[HSE06 with spin-orbit coupling] Tl4SnTe3 (space group I4/mcm, tetragonal): inversion energy by HSE06 (negative if inverted) = 0.48 eV, band gap by HSE06 with spin-orbit coupling = 0.09 eV, topological band gap by HSE06 = 0.00 eV
[HSE06 with spin-orbit coupling] AuSbO3 (space group C2/m): inversion energy by HSE06 (negative if inverted) = 0.50 eV, band gap by HSE06 with spin-orbit coupling = 0.50 eV, topological band gap by HSE06 = 0.00 eV
[HSE06 with spin-orbit coupling] Lu2SiBr2 (space group P-3m1): inversion energy by HSE06 (negative if inverted) = 0.88 eV, band gap by HSE06 with spin-orbit coupling = 0.28 eV, topological band gap by HSE06 = 0.00 eV
[HSE06 with spin-orbit coupling] antiperovskite Ca3SnO (space group Pm-3m, cubic): inversion energy by HSE06 (negative if inverted) = 0.23 eV, band gap by HSE06 with spin-orbit coupling = 0.23 eV, topological band gap by HSE06 = 0.00 eV
[HSE06 with spin-orbit coupling] MgSb2Te4 (space group R-3m, rhombohedral): inversion energy by HSE06 (negative if inverted) = 0.27 eV, band gap by HSE06 with spin-orbit coupling = 0.27 eV, topological band gap by HSE06 = 0.00 eV
[HSE06 with spin-orbit coupling] SrB6 (space group Pm-3m): inversion energy by HSE06 (negative if inverted) = 0.41 eV, band gap by HSE06 with spin-orbit coupling = 0.41 eV, topological band gap by HSE06 = 0.00 eV
[HSE06 with spin-orbit coupling] Sc2CI2 (space group R-3m, rhombohedral): inversion energy by HSE06 (negative if inverted) = 1.90 eV, band gap by HSE06 with spin-orbit coupling = 0.40 eV, topological band gap by HSE06 = 0.00 eV
[HSE06 with spin-orbit coupling] rhombohedral Bi2Te3 (space group R-3m): inversion energy by HSE06 (negative if inverted) = -0.26 eV, band gap by HSE06 with spin-orbit coupling = 0.08 eV, topological band gap by HSE06 = 0.00 eV
[HSE06 with spin-orbit coupling] Hg2SnF4 (space group I4/mmm, tetragonal): inversion energy by HSE06 (negative if inverted) = -2.38 eV, band gap by HSE06 with spin-orbit coupling = 0.00 eV, topological band gap by HSE06 = 0.00 eV
[HSE06 with spin-orbit coupling] PtI2Br2 (space group Cmmm, orthorhombic): inversion energy by HSE06 (negative if inverted) = 1.63 eV, band gap by HSE06 with spin-orbit coupling = 0.64 eV, topological band gap by HSE06 = 0.00 eV